Computed values

isolated Ti atom on substrate-free 1H-WS₂ single layer with a through-thickness S divacancy, one S atom missing from each face at the same lateral site, at its adsorption site / r²SCAN+rVV10 (remark: this method missed its lab check) / out-of-plane distance from the centre plane of the sheet: 1.90 Å
rutile-structured TiO₂ with 2 gallium substituted for titanium and 1 missing oxygen atom per 8 formula units, 0% biaxially strained (110) film, most favorable arrangement found, P1 structure, a ≤ b in the ideal rutile setting, single-domain fixed-strain response at 0 K / DFT (PBEsol) (remark: the same calculation in r2SCAN+rVV10 missed its lab check; functionals disagree on whether it's polar; for one orientation of the dopants; the cell is polar, so this may be a frozen ferroelectric's response; undoped rutile TiO2 comes out much too soft) / average static permittivity ⟨ε_s⟩: 93.9 / through-thickness static relative permittivity: 97.6 / total (electronic + ionic) dielectric constant along a: 95.5 / static dielectric constant along b: 127 / ε_c(0): 59.2
bare Cu(111), N atom (in C6H16NSi; bonded to 2 C and Si) of reacted SiH3(NiPr2) (split into C6H16NSi (on Cu) and H (on Cu)), coverage 1.14 per nm² / r²SCAN on r²SCAN+rVV10 geometries (remark: other products may be lower) / ground-state QTAIM charge of N: -1.52 e / Bader charge on core-ionised N, counting the hole's positive charge: -1.34 e / number of electrons gained by the adsorbate on core-hole formation from Bader analysis, which overestimates the charge transfer: 0.65
GeF₂(OH)⁺ formation from gaseous GeF₃(OH)⁺ by neutral loss of F / ωB97M-V//ωB97X-D3(BJ) (remark: not checked against measurements) / dissociation energy D_0: 1.96 eV